Computed values

The Ca-Fe pair (Ca<sub>Ga</sub>–Fe<sub>Ga</sub>) in gallium nitride (GaN) (charge +1, spin 5/2, about Cs symmetry, nucleus: N with 3 Ga at 1.97 Å and 1 Ca at 2.31 Å, 5.3 Å from the atom with the most spin) was studied in hybrid DFT (HSE06) (remark: the ground state is unsure), where its ¹⁴N principal hyperfine coupling constant (smallest in magnitude) equals -1.74 MHz, its intermediate-magnitude principal value of the ¹⁴N hyperfine tensor equals -1.75 MHz, its largest-magnitude principal value of the ¹⁴N hyperfine tensor equals 19.4 MHz and its core-polarization contribution to the ¹⁴N isotropic hyperfine coupling constant equals -7.17 MHz.